Calculated properties

| crystal | symmetry | system | theory | result |
|---|---|---|---|---|
| hexagonal Ca3Pt2AuAs3 | P-6m2, No. 187 | wavelength: 633, thickness: 10 | r²SCAN+rVV10 | chroma C* 6; flat-surface absorptance averaged over the solar spectrum 53 %; daylight transmittance at a film thickness of 10 nm 42 %; width of the photon-energy range with indefinite permittivity 0.11 eV; polarization contrast in reflectance at 633 nm 6 points |
| rhombohedral Hf2Zr2B2Cl3 | R3m, No. 160 | wavelength: 633, thickness: 10 | r2SCAN | chroma C* 12; flat-surface absorptance averaged over the solar spectrum 57 %; visible light transmittance of a 10 nm thick film 52 %; width of the photon-energy range with indefinite permittivity 0.22 eV |
| B2 MgHg | - | wavelength: 633, thickness: 10 | PBE | chroma C* 10; flat-surface absorptance averaged over the solar spectrum 12 %; daylight transmittance at a film thickness of 10 nm 35 %; width of the photon-energy range with indefinite permittivity 0.00 eV; polarization contrast in reflectance at 633 nm 0 points |